DFT results

Calculations on Li4Zn2GaAsS8 (#5) with r2SCAN+rVV10 yield a net magnetization of 0.00 μ_B/atom. Calculations on Rb4Ge12Si11 (#223) (face: (1 0 0)) with r2SCAN+rVV10, with faces that a learned potential relaxed and DFT didn't yield a formation energy of a 5 nm nanoparticle from MLIP-relaxed slabs (no DFT relaxation) of 0.049 eV per atom. With DFT-r2SCAN, we obtain for CoHf2N4 (#227) a calculated band gap Eg of 0.00 eV. With DFT-r2SCAN, we obtain for interstitial H in YMg5Si (P4/nmm) a binding energy for single-H insertion of 0.46 eV, a partial atomic volume of a single added H atom of -0.4 Å^3 and a ΔM_tot of the cell on adding one H atom of 0.00 μB.